First-principles data

When Hg-1223 (HgBa<sub>2</sub>Ca<sub>2</sub>Cu<sub>3</sub>O<sub>8</sub>) (+2.4% [100] uniaxial strain) is calculated with DFT-r2SCAN (remark: doubtful), the mean density of states in a window of roughly ±0.4 eV centred on E<sub>F</sub> is 0.144 states/eV per atom.